DFT results

crystal & space group & system & method & remark & result \\
\hline
AgIn & - & thin film exposing the (100) face, film thickness ~7 Å, plane indexed on the ordered lattice, Bi replacing the outermost In atoms & DFT (PBEsol) & - & mean nearest-neighbor separation 2.847 Å; thickness between the outermost atoms 5.364 Å; nearest-neighbour separation between a substitutional atom and the host film 2.929 Å \\
TiIn$_3$O$_6$ & R3 & - & DFT (r2SCAN) & - & density of electronic states g(E) within roughly 0.4 eV on either side of the Fermi level 0.267 states/eV per atom; spin polarization near the Fermi level 57.16 %; largest atomic spin magnetic moment 0.321 Bohr magnetons \\
AgCu$_2$Sn(1 0 0) surface & Pmmn & 6.6 Å thick layer & PET-MAD-S 1.6 (machine-learned potential) & - & E$_{surf}$ 0.9 J/m2 \\
indium(II) sulfide & P6$_3$/mmc & isolated sheet, 1L & PBE0@PBE & - & ionization potential (IP) 7.3 eV \\
β-SnF2 & P212121 & (001) surface, 16.5 Å film & DFT (PBEsol) & doubtful: the cells may differ in a second way, such as a distortion that only some of them made, so their differences needn't come from the stated change & mean nearest-neighbor separation 2.090 Å; slab thickness between the outermost nuclei 16.48 Å; minimum interatomic distance 2.084 Å \\
NiAlF$_5$ & C2/m & Si replacing Al ($\mathrm{Si_{Al}}$), 1 in every 4 substituted & LDA+U & doubtful & theoretical largest eigenvalue gap in the neighborhood of the Fermi level 2.982 eV \\
ordered FeTe$_{0.5}$Se$_{1.5}$ & Pm & - & PET-OMat-S (machine-learned potential) & - & average volume per atom 18 Å³ per atom \\
Bi$_2$InSbTe$_6$ & Pm & isolated sheet, 1L & hybrid DFT (HSE06) & - & theoretical energy gap 0.7 eV \\
TlTi$_5$Se$_8$ & C2/m & neutral native Tl interstitial ($\mathrm{Tl_{i}}$), 28-atom host supercell, chemical potentials taken from the elemental phases & DFT (PBE) & - & E$_{form}$ 1.9 eV \\
TiTaAl$_6$ & Cmmm & neutral Ta vacancy defect ($\mathrm{Vac_{Ta}}$), 32-atom host supercell, chemical potentials taken from the elemental phases & DFT (r2SCAN) & - & E$_{form}$ 2.4 eV \\
β-cobalt metal(1 1 0) surface & - & 3.7 Å thick layer & DFT (PBEsol) & - & density of electronic states g(E) within roughly 0.2 eV on either side of the Fermi level 1.516 states/eV per atom; spin polarization near the Fermi level -80.49 %; largest atomic spin magnetic moment 1.876 Bohr magnetons \\
TlSe-type thallium indium selenide & - & Mg replacing Tl ($\mathrm{Mg_{Tl}}$), 25% Mg-doped & LAK & - & total magnetization of the cell 1 Bohr magnetons; largest atomic spin magnetic moment 0.099 Bohr magnetons \\